Calculated properties

* ZnKP(11-20) (space group P-6m2), 8.1 Å thick film: DFT-PBEsol ionisation energy 3.58 eV